Simulation summary

CaGaN2Na [#46] by r2SCAN+rVV10 -> enthalpy of formation -0.61 eV atom⁻¹
Ba2O7Pa2 [#166] by r²SCAN -> volume per atom 23.6 Å³/atom
COV2 [#166], non-spin-polarized by r²SCAN -> density 5.89 g/cm^3, cohesive energy 6.27 eV atom⁻¹, N(E_F) 0.47 per eV per atom
La2Pt2Pb [P4/mbm] by PBE -> total magnetic moment per atom 0.00 μB/atom
NNaO2 [#15] by r²SCAN -> total magnetic moment per atom 0.00 μB/atom
Cr2O6TcZn [#146] by r2SCAN+U -> maximum local magnetic moment 2.48 Bohr magnetons, magnetisation μ_0M 0.34 T, FM stabilisation energy against the most favourable competing order -46 meV per magnetic atom
AsB4P3 [#156] by r²SCAN -> total magnetic moment per atom 0.00 μB/atom
F4Ni5O8V2 [#2] by r2SCAN+rVV10 -> maximum local magnetic moment 1.65 Bohr magnetons, magnetisation μ_0M 0.00 T, FM stabilisation energy against the most favourable competing order -8 meV per magnetic atom
Ca2CuSb3Zn2 [#164] by HSE06 -> calculated minimum direct band gap 0.14 eV, density 5.32 g/cm^3, decomposition energy (negative if stable) 0 meV atom⁻¹
Tb4MnNi3Si4 [Pm] by r²SCAN -> enthalpy of formation -0.78 eV atom⁻¹
AsCaNa [#216] by HSE06 -> total magnetic moment per atom 0.00 μB/atom
CrO6RuSr2 [#87] by r²SCAN -> total magnetic moment per atom 0.00 μB/atom
MnN2Na [#122] by r²SCAN -> density 3.45 g/cm^3, cohesive energy 3.77 eV atom⁻¹, N(E_F) 0.267 per eV per atom
C2Cs2Pt [#164] by r²SCAN -> density 5.51 g/cm^3, cohesive energy 4.63 eV atom⁻¹
Na6O7Si2 [#2] by r²SCAN -> volume per atom 12.3 Å³/atom
B6Ba2MgO12 [#164] by r²SCAN -> enthalpy of formation -2.77 eV atom⁻¹
AlH6O12U3 [#148] by r²SCAN -> density 6.11 g/cm^3, decomposition energy (negative if stable) 33 meV atom⁻¹, cohesive energy 5.56 eV atom⁻¹
Co13Sc2Zr3 [#156] by r²SCAN -> maximum local magnetic moment 1.93 Bohr magnetons, magnetisation μ_0M 0.77 T, magnitude of the spin polarization at the Fermi level 47 %, FM stabilisation energy against the most favourable competing order 14 meV per magnetic atom
Ag2YTe2I [R3m] by HSE06 -> calculated minimum direct band gap 2.46 eV
CaTe2 [Pa-3] by PBE -> enthalpy of formation -1.02 eV atom⁻¹
F5O4P3 [#36] by r2SCAN+D4 -> density 2.15 g/cm^3, decomposition energy (negative if stable) 46 meV atom⁻¹
BaZrTe3 [Cmcm] by r2SCAN+rVV10 -> decomposition energy (negative if stable) 27 meV atom⁻¹, N(E_F) 0.023 per eV per atom
Ag3Cl6Fe [#146] by r2SCAN+U+rVV10 -> volume per atom 22.0 Å³/atom
Ba2O4V [#14] by r2SCAN+U -> density 5.33 g/cm^3, decomposition energy (negative if stable) -8 meV atom⁻¹
FeSe4Zn3 [#115] by r²SCAN -> total magnetic moment per atom 0.00 μB/atom
CuF6KZn [#216] by HSE06 -> volume per atom 13.4 Å³/atom
Cs2Se [#64] by HSE06 -> calculated E_gap 1.88 eV
CoH6Ti [#216] by PBE -> density 3.56 g/cm^3, cohesive energy 3.09 eV atom⁻¹, N(E_F) 0.28 per eV per atom
ClH4P [#129] by r2SCAN+D4 -> total magnetic moment per atom 0.00 μB/atom
Hf2N2W [#139] by r²SCAN -> density 14.85 g/cm^3, decomposition energy (negative if stable) 236 meV atom⁻¹, cohesive energy 7.35 eV atom⁻¹, N(E_F) 0.52 per eV per atom
Cl6FeK3Na [#2] by r2SCAN+U+rVV10 (remark: the magnetic order is undecided) -> total magnetic moment per atom 0.00 μB/atom
Al2Mn2O7 [#12] by r2SCAN+U -> G-modulus 81 GPa, elastic modulus 200 GPa